Calculated properties

CKNSe [Pbcm], (010) slab, 6.7 Å thick film; r2SCAN; electron affinity (EA) 1.61 eV